Calculated properties

## platinum antimonide Pt3Sb (P63/mmc)
r²SCAN results
volume per atom: 17 Å^3/atom

## BaSrW2O8 (I-4)
r²SCAN results
heat of formation: -2.9 eV per atom

## intermetallic RuSn (P63/mmc)
r²SCAN results
remark: without LO-TO splitting
highest optical phonon frequency at Γ: 193 1/cm

## radium telluride RaTe3 (P-421m)
PBEsol+SOC results
heat of formation: -0.9 eV per atom

## intermetallic TaW2Mo (Immm)
EAM (force field) results
incompressibility: 259 GPa

## intermetallic Ti2Al5Ag (Amm2)
GGA-PBEsol results
incompressibility: 114 GPa

## Sn4PbSeTe4 (I4mm), +3% biaxial strain in the (100) plane
GGA-PBEsol results
minimum optical phonon frequency ω_min at the Γ point (imaginary modes negative): -70.13 1/cm

## gold copper aluminum selenide AuCuAl2Se4 (I-4), +2.25% shear strain between [100] and [001]
SevenNet-0 (machine-learned potential) results
minimum optical phonon frequency ω_min at the Γ point (imaginary modes negative): 18.90 1/cm

## CdHgMg4S6 (P3m1)
LDA results
volume per atom: 23 Å^3/atom

## Cs3K3BrCl2I3 (Cm)
r²SCAN results
heat of formation: -2.0 eV per atom

## Al7P2As3Sb2 (R3m)
r²SCAN results
remark: without LO-TO splitting
highest optical phonon frequency at Γ: 450 1/cm

## ZrSn2S4Te2 (P3m1)
rVV10 results
remark: without LO-TO splitting
highest optical phonon frequency at Γ: 303 1/cm